According to r2SCAN, IrMg2Sn2 [C2/m] has an ε1 at 633 nm of -1.2 and an imaginary dielectric function ε2(633 nm) of 11.
At the r2SCAN level, Cu2Pd9Zn [P4/mmm] shows an ε1 at 633 nm of -13 and an imaginary dielectric function ε2(633 nm) of 18.